Task: estimate the HSE06 (partly with r2SCAN force constants) + T-matrix and Boltzmann transport result for a nickel interstitial defect (Ni_{i}) in zinc-blende GeSi (space group F-43m) (ordered model, neutral) (remark: the same calculation in r2SCAN missed its lab check; the real, disordered material conducts heat much less well; rough, as an atom is too loosely held to be harmonic).
Answer: concentration of defects at which the phonon thermal conductivity at room temperature falls by 10% 5.1e+18 per cm³ and concentration of defects at which the phonon thermal conductivity at room temperature falls by 50% 7.3e+19 per cm³

Q: What does ωB97M-V without VV10//ωB97X-D3(BJ) give for gaseous W(CO)(NO) (name: carbonyl(nitrosyl)tungsten)?
A: The electric dipole moment is 5.64 D.